Simulation summary

crystal  case  method  remark  quadrupole coupling C_Q of ¹¹⁵In [MHz]  field-gradient asymmetry η
amorphous InGaZnO4 of low density (4.75 g/cm³)  In atom (bonded to 4 O and 1 H; to 5 O without the defect; 2.07 Å from the defect) at an O vacancy holding two H (charge +2; as one H on metal and a hydroxyl; the missing O was bonded to 1 In, 1 Ga and 1 Zn; nearest metals Ga at 1.8 Å, In at 2.1 Å, Zn at 2.6 Å, Ga at 3.1 Å and Zn at 3.8 Å)  r2SCAN  such values missed their lab check, which had only other elements; a learned potential made the glass  177  0.17